- ordered BiSbS$_{1.5}$Te$_{1.5}$ (Cm), sheet, 2L: PET-OMAD-S+D3(BJ) (machine-learned potential) cleavage energy E$_{cl}$ 0.65 J/m^2